First-principles data

With DFT-PBEsol, we obtain for ScInAl2N4 in P-4m2, No. 115 (-2.4% (100) biaxial strain) (remark: without LO-TO splitting) a highest zone-center phonon of 749 cm-1.
Calculations on Mo2GaC in R3m, No. 160 with DFT (r2SCAN) (remark: without LO-TO splitting) yield a highest zone-center phonon of 644 cm-1.
With optB88-vdW, we obtain for HfZrS2Se2 in Cm, No. 8 (uniaxially strained by +3% along [010]) (remark: without LO-TO splitting) a highest zone-center phonon of 297 cm-1.
With DFT-PBEsol, we obtain for WAlO4 in Cmmm (+2% biaxial strain in the (001) plane, other dimensions held) (remark: without LO-TO splitting) a highest zone-center phonon of 811 cm-1.